Q: What does DFT-r2SCAN give for orthorhombic AgBiSCl2 (Cmcm)?
A: The highest ²⁰⁹Bi NQR frequency is 75.2 MHz.